Simulation summary

Q: What does LDA give for Al4SbP3 (P-43m)?
A: The energy of mixing from AlSb and AlP in the F-43m structure is 57.76 meV/atom.

Q: What does LDA (VWN) give for Al2SbP (P-4m2) (remark: doubtful: it includes the strain energy of another functional's geometry)?
A: The energy of mixing from AlSb and AlP in the F-43m structure is 67.71 meV/atom.